Calculated properties

Chevrel-phase YMo6S8(11-20) surface in R-3, no. 148, slab: large / DFT-r2SCAN / adsorption energy of C by r2SCAN 3.40 eV
CrNb2SiO10 in P-4, no. 81 / r2SCAN+rVV10 / bulk modulus 63 GPa
Na2Ba3Ca5B6N12 in P2/m / DFT-HSE06 / calculated least direct gap 3.46 eV / calculated band gap with spin-orbit coupling 3.38 eV
NaCaMgZrCo3Si3 in P4/nmm / DFT-r2SCAN / mean surface energy of the equilibrium shape 0.52 J/m² / share of the equilibrium shape on its main form of face 77 % / flatness of the equilibrium shape 6.61 / elongation of the equilibrium shape 1 / sphericity of the equilibrium shape 0.55 / formation energy of a 5 nm particle -0.369 eV per atom
Ba2FeTiO6 in I4/mmm / DFT-r2SCAN / energy of formation -2.78 eV per atom
AgSr7Pd8F48 in P-1, no. 2 / a learned potential, on a structure that the potential relaxed and DFT didn't / volume by a learned potential, on a structure that it relaxed and DFT didn't 14.28 Å³ per atom / formation energy by a learned potential, on a structure that it relaxed and DFT didn't -2.258 eV per atom / energy above rivals by a learned potential, on a structure that it relaxed and DFT didn't 31 meV per atom
PrNiB in P4/nmm, no. 129 / MS2 / density 6.72 g/cm³ / states at Fermi level 0.54 per eV per atom
Hg2In30O46(O2) in P1, no. 1 / DFT-r2SCAN / energy of formation -1.71 eV per atom
calcite-type GaBO3 in R-3c / DFT-HSE06 / energy of formation -2.23 eV per atom
Cd2SiS4 in Fd-3m, no. 227 / G₀W₀@r2SCAN (with r2SCAN's spin-orbit coupling added) / calculated least direct gap by G0W0 with spin-orbit coupling 1.74 eV / calculated excess of the least direct gap over the band gap by G0W0 with spin-orbit coupling 0.00 eV
Tl2SrO2 in R-3m / rev-vdW-DF2 / density 8.34 g/cm³ / energy above competing phases -41 meV/atom
Sr3Mg5Se8 in R-3m / r2SCAN+rVV10 / binding energy of a hydrogen-like donor 40.8 meV / orbital radius of a hydrogen-like donor 11.6 Å / static permittivity that screens a point charge 15.0
Bi3GeVMoO12 in P1, no. 1 / DFT-r2SCAN / net moment 0.00 μB per atom
Sc5Ti4N7 in C2/m, no. 12 / DFT-r2SCAN / volume 12.0 Å³ per atom
LaAgSe in Pnma, no. 62 / DFT-r2SCAN / energy of formation -1.25 eV per atom
YFeAl2 in Cmcm, (170) surface / DFT-r2SCAN / work function 3.22 eV